Computed values

1. monoclinic Cr2Rh6Ir [#12]: r2SCAN average Cr Bader charge 1.00 e, average Rh Bader charge -0.25 e, average Ir Bader charge -0.53 e